{"compound": "NbO2F (niobium dioxide fluoride)", "space_group": "Cc, No. 9", "method": "r2SCAN meta-GGA", "volume per atom [A^3/atom]": 14.8}
{"compound": "niobium vanadium oxide (Nb2VO7)", "space_group": "P2_1/c, No. 14", "method": "r²SCAN+U+rVV10", "volume per atom [A^3/atom]": 11.2}
{"compound": "CaAlSn5 intermetallic", "space_group": "R-3m, No. 166", "method": "r2SCAN meta-GGA", "volume per atom [A^3/atom]": 31.3}
{"compound": "AlSiTe3", "space_group": "P-31m, No. 162", "method": "r²SCAN+rVV10", "volume per atom [A^3/atom]": 29.2}
{"compound": "RuSbTe4", "space_group": "P2/m, No. 10", "method": "r²SCAN+rVV10", "volume per atom [A^3/atom]": 27.4}
{"compound": "lanthanum yttrium tantalum oxide (LaYTa2O8)", "space_group": "C2, No. 5", "method": "r2SCAN meta-GGA", "volume per atom [A^3/atom]": 13.0}
{"compound": "rubidium titanium cadmium arsenide (RbTiCdAs2)", "space_group": "Ibca, No. 73", "method": "r2SCAN meta-GGA", "volume per atom [A^3/atom]": 27.4}
{"compound": "C6H2O2N4Se9S2", "space_group": "C2, No. 5", "method": "HSE06+D3", "volume per atom [A^3/atom]": 18.4}
{"compound": "titanium chromium manganese carbide (TiCrMnC)", "space_group": "P4/mmm, No. 123", "method": "r2SCAN meta-GGA", "volume per atom [A^3/atom]": 12.0}
{"compound": "CaSi2Sb", "space_group": "P2/c", "method": "r2SCAN meta-GGA", "volume per atom [A^3/atom]": 25.3}
{"compound": "Cu3WSe5", "space_group": "Cm", "method": "r²SCAN+rVV10", "volume per atom [A^3/atom]": 20.4}
{"compound": "BaCrRuH6", "space_group": "Cc", "method": "r2SCAN meta-GGA", "volume per atom [A^3/atom]": 11.4}
{"compound": "NbOF", "space_group": "P-1, No. 2", "method": "r2SCAN meta-GGA", "volume per atom [A^3/atom]": 13.3}
{"compound": "copper nickel oxide (CuNi2O4)", "space_group": "P-1, No. 2", "method": "r²SCAN+U+rVV10", "volume per atom [A^3/atom]": 10.0}
{"compound": "Sc4Co3NiIn2 intermetallic", "space_group": "Amm2, No. 38", "method": "r2SCAN meta-GGA", "volume per atom [A^3/atom]": 17.3}
{"compound": "CuPdO2", "space_group": "Pmmm", "method": "r²SCAN+U", "volume per atom [A^3/atom]": 11.7}